Task: estimate the DFT-PBEsol result for substitutional Ni on the Au site (Ni_Au) in CaLaAuZn [F-43m] (sublattice concentration 1/8).
Answer: substitutional energy 1.49 eV

Task: estimate the DFT-HSE06 result for substitutional Te on the Zr site (Te_Zr) in ZrSe3 [P2_1/m] (sublattice concentration 1/8) (remark: doubtful: it includes the strain energy of another functional's geometry).
Answer: substitutional energy 5.79 eV

Q: What does DFT-PBEsol give for Ru substituting for Si in CrB-type ScSi [Cmcm] (1 in 14)?
A: The substitutional energy is 1.51 eV.

Q: What does DFT-PBEsol give for substitutional Al on the Si site (Al_Si) (3-fold site) in Hf3Ni2Si4 [C2/m] (sublattice concentration 1/12)?
A: The substitutional energy is 0.76 eV.

Task: estimate the DFT-r2SCAN result for substitutional O on the N site (O_N) (next to 3 Hf and 3 Zr) in Hf3Zr4TiN8 [R-3m] (sublattice concentration 1/16).
Answer: substitutional energy -1.17 eV

Q: What does r²SCAN+D4 give for substitutional Se on the Bi site (Se_Bi) (3-fold site) in BiAt [C2/m] (sublattice concentration 1/12) (remark: doubtful)?
A: The substitutional energy is 0.09 eV.

Task: estimate the mBEEF result for substitutional La on the Y site (La_Y) in YRhZn4 [F-43m] (sublattice concentration 1/4) (remark: doubtful: it includes the strain energy of another functional's geometry).
Answer: substitutional energy 0.90 eV

Q: What does DFT-HSE06 give for Si substituting for B (next to 1 As and 3 P) in B7P2As3Sb2 [R3m] (1 in 28) (remark: doubtful: it includes the strain energy of another functional's geometry)?
A: The substitutional energy is 1.35 eV.

Q: What does DFT-r2SCAN give for substitutional N on the Se site (N_Se) in rock-salt ScSe (sublattice concentration 1/16) (remark: doubtful)?
A: The substitutional energy is -0.06 eV.

Task: estimate the DFT-PBEsol result for substitutional Si on the In site (Si_In) in Ba2Zn4InGe3 [P-4m2] (sublattice concentration 1/4).
Answer: substitutional energy 0.12 eV

Q: What does MACE-MPA-0 (machine-learned potential) give for Ag substituting for Ca in CaCdC2O6 [R-3] (1 in 4)?
A: The substitutional energy is 7.14 eV.

Q: What does DFT-HSE06 give for Mn substituting for Sc (12-fold site) in Sc6MoAs2 [P-62m] (1 in 18)?
A: The substitutional energy is 0.67 eV.